First-principles data

Task: estimate the r2SCAN molecular dynamics result for the recoil ejection of OH from the surface of α-quartz SiO2(0001), initially bare and closed by siloxane bridges, with 3.5 HCl per nm² added (OH recoiling as a unit along the outward normal, bound to the surface by 1 O–Si bond, its O initially 0.72 Å below the uppermost atom, 1.44 nm² supercell at 0 K) (remark: not checked against measurements; the threshold for a recoil of one of its atoms alone could be quite different).
Answer: threshold recoil energy Eth 6.80 eV and ratio of threshold recoil energy to frozen-atom removal energy 1.15

Task: estimate the r2SCAN + Landauer transport result for Zn at the Σ3 (110) twist grain boundary in bcc Mo (substituting for Mo, 2.37 solute atoms per nm²) (remark: this method missed its lab check on pure metals' clean boundaries; may not be converged).
Answer: RA_doped − RA_clean 0.168 fΩ m², area-normalized resistance 0.928 fΩ m², mean electron reflectance 51.8 % and areal Landauer conductance 0.5578 ×10¹⁵ S/m²

Task: estimate the r2SCAN with half a core hole result for an O atom (neighbours Ga at 2.00 Å (which has 5 O), Zn at 2.10 Å (4 O), In at 2.14 Å (5 O), In at 2.43 Å (6 O); 1.91 Å from the defect) at an O vacancy (charge +2; the missing O was bonded to 2 In and 2 Ga; nearest metals Ga at 2.0 Å, Ga at 2.3 Å, In at 2.5 Å, In at 2.5 Å and Ga at 3.0 Å) in a-InGaZnO4 obtained at a quenching rate of 3 K ps⁻¹ (remark: such values missed their lab check; a learned potential made the glass).
Answer: O K-edge absorption onset shift relative to the same atom without the defect 0.04 eV and O K-edge absorption centroid shift relative to the same atom without the defect -0.12 eV

Task: estimate the DD-PBE0 on HSE06 geometries result for a substitutional C impurity at the O site complexed with a substitutional C impurity at the O site (C_O–C_O) in hafnium zirconate (HfZrO4) [Pc] (polar orthorhombic phase, Hf and Zr in alternating (001) planes, charge state -1, S = 1/2, at the O site with 2 Hf and 2 Zr neighbours (mean 2.19 Å) and the O site with 2 Hf and 2 Zr neighbours (mean 2.19 Å), approximate C1 symmetry) (remark: this charge is never the stable one).
Answer: summed spin population Σρ(C) 0.60 electrons, summed spin population Σρ(Hf) 0.24 electrons, summed spin population Σρ(O) 0.14 electrons and summed spin population Σρ(Zr) 0.02 electrons

Task: estimate the DFT-HSE06 result for a substitutional Mg impurity at the In site complexed with a substitutional N impurity at the O site (Mg_In–N_O) in bixbyite diindium trioxide (charge +2, spin 1, on the In site with 6 O at a mean 2.19 Å, about C1 symmetry, nucleus: In with 5 O at 2.10 to 2.18 Å and 1 N at 2.51 Å, 2.51 Å from the atom with the most spin) (remark: the isotropic part lacks core polarization).
Answer: ¹¹⁵In hyperfine A-tensor eigenvalue with the smallest absolute value 5.92 MHz, principal ¹¹⁵In hyperfine coupling constant of intermediate magnitude -13.4 MHz and principal ¹¹⁵In hyperfine coupling constant of largest magnitude -14.6 MHz

Q: What does PBEsol (partly with r2SCAN force constants) + T-matrix give for a substitutional Al impurity at the C site (Al_C) in 3C-carborundum [F-43m] (net charge +3 e, 2 unpaired e⁻, Al relaxed off-site as in an interstitial-vacancy complex) (remark: not checked against measurements; the defect's scattering is probably a little low; a charged defect's resonance can depend on the cell's size; leaves out scattering by the defect's spin or reorientation; from a small supercell, whose images affect the defect strongly)?
A: The lowest resonant phonon-scattering frequency, sharp or broad, from the scattering phase shifts is 4.5 THz.

Q: What does DFT-r2SCAN give for a substitutional I impurity at the C site (I_C) in tetraboron carbide (B4C) [Cm] (Wyckoff 2a site, 4-fold coordinated by B, mean neighbour distance 1.56 Å) (remark: this charge state isn't settled)?
A: The r_min(I–B), charge state q = +2 is 2.03 angstrom, the iodine displacement from the lattice site in the +2 charge state is 0.47 angstrom, the r_min(I–B), charge state q = +1 is 2.03 angstrom, the iodine displacement from the lattice site in the +1 charge state is 0.49 angstrom, the r_min(I–B), charge state q = -2 is 2.06 angstrom and the iodine displacement from the lattice site in the -2 charge state is 0.54 angstrom.

Q: What does TASK on r2SCAN geometries give for Zn2SnO4 (P4122) doped with 1.5×10^21 cm^-3 Ga on Zn sites (6.25% substitution) (neutral dopants periodically arranged on sites of symmetry 2 with 6-fold oxygen coordination, undoped lattice constants from r2SCAN, SOC omitted) (remark: the same calculation in HSE06 missed its lab check; another form is close in energy, and other methods may prefer it)?
A: The calculated doping-induced band gap change between the host-like band edges is -0.079 eV.